Task: estimate the DFT-PBEsol result for CaNbO2 [R-3m].
Answer: electronic DOS in a window of about ±0.4 eV centered on the Fermi energy 0.290 states/eV per atom and largest normal-mode wavenumber at the simulation cell's Brillouin-zone center 509.7 cm-1

Q: What does DFT-r2SCAN give for RuSn4 [P3121]?
A: The electronic DOS in a window of about ±0.4 eV centered on the Fermi energy is 0.439 states/eV per atom, the modulus of rigidity (Hill average) is 39.42 GPa, the aggregate Young's modulus Y (VRH) is 102.1 GPa, the elastic stiffness coefficient c11 is 124.2 GPa, the elastic stiffness coefficient c12 is 57.45 GPa and the elastic stiffness coefficient c13 is 56.99 GPa.

Task: estimate the DFT-PBEsol result for Al6NiCu3Co2 [Pm, #6].
Answer: electronic DOS in a window of about ±0.4 eV centered on the Fermi energy 0.392 states/eV per atom

Q: What does DFT-r2SCAN give for SnAu2SrBa [Imm2, #44] (Imm2 order with 47% unlike pairs)?
A: The electronic DOS in a window of about ±0.4 eV centered on the Fermi energy is 0.327 states/eV per atom and the total energy with respect to the Imm2 configuration with 100% unlike-atom pairs is -4.219 meV atom⁻¹.

Task: estimate the OFR2 result for Fe2RuBa3O9 [P-3m1, #164].
Answer: electronic DOS in a window of about ±0.4 eV centered on the Fermi energy 0.384 states/eV per atom, spin polarization P close to the Fermi level 24.31 % and maximum local spin moment 3.085 μB

Task: estimate the r2SCAN+D3(BJ) result for VW3S7Te [P3m1, #156] (spins ferromagnetic).
Answer: electronic DOS in a window of about ±0.4 eV centered on the Fermi energy 0.117 states/eV per atom, spin polarization P close to the Fermi level -49.42 % and maximum local spin moment 0.894 μB

Task: estimate the r2SCAN+rVV10 result for CuCoBr2I2 [P1].
Answer: electronic DOS in a window of about ±0.4 eV centered on the Fermi energy 0.839 states/eV per atom and maximum local spin moment 2.508 μB

Q: What does DFT-r2SCAN give for IrFeRh6 [P-3m1, #164]?
A: The electronic DOS in a window of about ±0.4 eV centered on the Fermi energy is 1.114 states/eV per atom, the spin polarization P close to the Fermi level is 12.84 % and the maximum local spin moment is 3.440 μB.